Simulation summary

According to BEEF-vdW on rev-vdW-DF2 geometries, an ordered monolayer of the amine C8H19N (R-NH2 → RNH2*, R = octyl) on bare Pd(111) (4.36 molecules per nm², 2 per cell) (remark: not checked against measurements; r2SCAN+rVV10's magnetism here may be an artefact) has an energy change per molecule on reaction of the gas with the uncoated surface (negative if energy is released) of -0.94 eV and a work function Φ of the uncoated substrate of 5.47 eV.
According to DFT (PBEsol), diffusion of Co along the (11-24)[1-100] symmetric tilt GB in hcp Ru (remark: the same calculation in r2SCAN missed its lab check) has a Co–V pair migration energy along [1-100] (Ru sites) of 2.21 eV, a Co–V pair migration energy along [22-4-3] (Ru sites) of 1.70 eV, an activation energy for migration of the Co interstitial or interstitialcy along [1-100] of 2.34 eV and an activation energy for migration of the Co interstitial or interstitialcy along [22-4-3] of 2.16 eV.
At the HSE06 hybrid DFT level, Al on Zr's site next to Y on Hf's site in HfZrO4 in Pc (an ordered alloy, in its lowest form at each charge) (remark: not checked against measurements) shows a ΔV_rel (q = -2, EF = EV) of 5.2 Å3, a relaxation volume at charge -2, Fermi level at the bottom of the conduction band of 1.7 Å3, a formation energy shift per percent of tensile biaxial (001) strain, q = -2, at EF = EV of -74 meV/% and a strain sensitivity of the charged-state formation energy at the VBM, q = -2, uniaxial tensile stress along [100], signed per unit tensile strain of -8 meV/%.
According to HSE06 hybrid DFT, a nearest-neighbor As_Si–S_C pair in 4H-carborundum in P6_3mc (energetically preferred configuration in each charge state) (remark: the pair may not be bound; not checked against measurements) has a formation enthalpy change ΔHf of the defect (q = +2, EF = E_VBM) at -1.5% hydrostatic volumetric strain of 290 meV, a formation enthalpy change ΔHf of the defect (q = +2, EF = E_VBM) at +1.5% hydrostatic volumetric strain of -284 meV, an E_form(ε_biax = -2%) − E_form(ε_biax = 0), (001) plane, q = +2, EF = EV of 825 meV, an E_form(ε_biax = +2%) − E_form(ε_biax = 0), (001) plane, q = +2, EF = EV of -463 meV, a formation energy at -1% strain under [100] uniaxial stress relative to the unstrained crystal, charge state +2, energetically most favourable orientation, Fermi level at the valence band maximum of 264 meV and a formation energy at +1% strain under [100] uniaxial stress relative to the unstrained crystal, charge state +2, energetically most favourable orientation, Fermi level at the valence band maximum of -58 meV.